Crystal & System & Functional & Remark & Computed shift in band-gap energy when the undoped host is given as many holes, balanced by a uniform negative background charge [eV] & Optical band gap widening (undoped host, same hole concentration, jellium background) [eV] & Optical effective mass of the undoped host with the same number of holes in a jellium background [mₑ] & Unscreened Drude plasma frequency of the pure host with equivalent jellium-compensated hole doping [eV] \\
\hline
C-doped GaAs (F-43m, 8.1×10²⁰ cm⁻³, 3.7% of As sites substituted) & neutral dopants on a regular lattice, r2SCAN cell of the dopant-free crystal, SOC off & HSE06 on r2SCAN geometries & this method missed its lab check & -0.024 & 0.465 & 0.404 & 1.67 \\